DFT results

PET-OMat-S+D3(BJ) (machine-learned potential) gives MgZn2S3 (R3m) a heat of formation of -1.07 eV atom⁻¹.
DFT (PBEsol) gives HfRuIrAl (F-43m) a cell volume per atom of 15.0 Å3/atom.